| crystal | system | theory | shortest W-Al distance from the solute [Å] | shortest W-Ni distance from the solute [Å] | Bader charge of the W solute [e] | Hirshfeld magnetic moment of the W solute [μB] | Voronoi volume of the W solute [Å³] |
|---|---|---|---|---|---|---|---|
| W substituting for Ni at the Σ3 (112)[1-10] symmetric tilt grain boundary in CsCl-type NiAl | most stable site, one solute atom per 0.80 nm² | r2SCAN meta-GGA | 2.51 | 2.80 | -3.11 | 0.00 | 13.1 |